Within DFT-r2SCAN, Hf2Rh6C (Fm-3m) is found to have a resistivity at 300 K of 21.0 μΩ cm.

Within DFT-PBEsol, BaLaZn2Sb2 (P-3m1) is found to have a resistivity at 300 K of 87.2 μΩ cm.

SrCu2Ga3 (P6/mmm) (on the lattice of SrPd2Ga3) was studied in DFT-r2SCAN, where its resistivity at 300 K equals 14.7 μΩ cm.

ZrW2AlC2 (P63/mmc) (on the lattice of ZrTa2AlC2) was studied in DFT-PBEsol, where its resistivity at 300 K equals 90.7 μΩ cm.

LaIr (Cmcm) was studied in DFT-PBEsol, where its resistivity at 300 K equals 31.8 μΩ cm.

Within DFT-r2SCAN, La2PdSi (Amm2) (remark: doubtful) is found to have a resistivity at 300 K of 167.9 μΩ cm.

Within DFT-r2SCAN, ScAgGa (Imm2) is found to have a resistivity at 300 K of 23.3 μΩ cm.

ScTiCu4Al2 (P4/mmm) was studied in DFT-r2SCAN, where its resistivity at 300 K equals 12.9 μΩ cm.

Within DFT-r2SCAN, CaLaAuCu (P3m1) (on the lattice of CaLaIrCu) is found to have a resistivity at 300 K of 66.5 μΩ cm.

Ti2NiSi2 (P4/mbm) was studied in DFT-PBEsol, where its resistivity at 300 K equals 52.6 μΩ cm.

Within DFT-r2SCAN, TiNbC2 (P-6m2) is found to have a resistivity at 300 K of 16.4 μΩ cm.

As measured, NbC (Fm-3m) has a resistivity of 34 μΩ cm (293 K). rock-salt NbC was studied in DFT-PBEsol, where its resistivity at 300 K equals 18.0 μΩ cm.

Hf2PdAl3 (R-3m) (on the lattice of Hf2NiAl3) was studied in DFT-PBEsol, where its resistivity at 300 K equals 32.9 μΩ cm.

Measurements on unstrained Cu (cubic, Fm-3m) find a resistivity of 1.68 μΩ cm (293 K). fcc Cu (+1% uniaxial strain along [001]) was studied in DFT-PBEsol, where its resistivity at 300 K equals 1.7 μΩ cm.

Within DFT-PBEsol, WIr2In (P4/mmm) is found to have a resistivity at 300 K of 10.4 μΩ cm.

YHfPt4Ga2 (P-6m2) was studied in DFT-r2SCAN, where its resistivity at 300 K equals 22.4 μΩ cm.

Within DFT-PBEsol, CaTiGa (P4/nmm) is found to have a resistivity at 300 K of 75.5 μΩ cm.

Within DFT-PBEsol, Ti4RuCu (P4/mmm) is found to have a resistivity at 300 K of 21.5 μΩ cm.

Within DFT-PBEsol, Cu3In (P63/mmc) is found to have a resistivity at 300 K of 5.3 μΩ cm.

Within DFT-r2SCAN, LaPd2Al (Pmmn) is found to have a resistivity at 300 K of 26.3 μΩ cm.

Within DFT-PBEsol, MgRh2PtB (P4/mmm) is found to have a resistivity at 300 K of 25.6 μΩ cm.

B19 MoIr (Pmma) was studied in DFT-r2SCAN, where its resistivity at 300 K equals 11.5 μΩ cm.

Within DFT-PBEsol, Mg2NbIn (P4/mmm) is found to have a resistivity at 300 K of 12.3 μΩ cm.

Within DFT-r2SCAN, Ru2PdAl3 (Cmmm) is found to have a resistivity at 300 K of 4.4 μΩ cm.

Within DFT-PBEsol, LaLuNiCu (Amm2) is found to have a resistivity at 300 K of 43.3 μΩ cm.

Within DFT-PBEsol, TiZrGe (Ima2) is found to have a resistivity at 300 K of 27.9 μΩ cm.

Within DFT-PBEsol, TaMoAsP (Imm2) (on the lattice of TaNbAsP) is found to have a resistivity at 300 K of 22.8 μΩ cm.

Within DFT-r2SCAN, HfTiAsP (P63mc) is found to have a resistivity at 300 K of 30.6 μΩ cm.

Within DFT-PBEsol, TaNbIn (I4mm) is found to have a resistivity at 300 K of 27.6 μΩ cm.

Ba2CuSi (R3m) was studied in DFT-PBEsol, where its resistivity at 300 K equals 74.3 μΩ cm.

Ta4SnC2As (P-6m2) was studied in DFT-PBEsol, where its resistivity at 300 K equals 23.2 μΩ cm.

Within DFT-PBEsol, YRh2Zn3 (P6/mmm) is found to have a resistivity at 300 K of 17.3 μΩ cm.